Simulation summary

When Ga-site B complexed with Ga-site Sc (BGa–ScGa) in wurtzite GaN (P63mc, No. 186) (charge +1, Cs symmetry, local vibrational mode: the 3rd highest of 8, mostly of atoms other than the defect's B) is calculated with DFT-r2SCAN, the change in harmonic wavenumber when the defect's boron-11 atom is replaced by boron-10 is 0.8 cm-1.